r2SCAN+rVV10 predicts that CuNb4Te2Se6 [C2/m] has an electrons per atom (filled shells, Te 5p) of 4.1, a band centre from the Fermi level (filled shells, Te 5p) of -2.61 eV, an electrons per atom (filled shells, Se 4p) of 4.4 and a band centre from the Fermi level (filled shells, Se 4p) of -3.47 eV.

r2SCAN meta-GGA predicts that MgAgInSn [Cm] has an electrons per atom (filled shells, Ag 4d) of 9.8, a band centre from the Fermi level (filled shells, Ag 4d) of -5.52 eV, an electrons per atom (filled shells, In 5s) of 1.5, a band centre from the Fermi level (filled shells, In 5s) of -5.39 eV, an electrons per atom (filled shells, In 5p) of 2.3 and a band centre from the Fermi level (filled shells, In 5p) of -3.39 eV.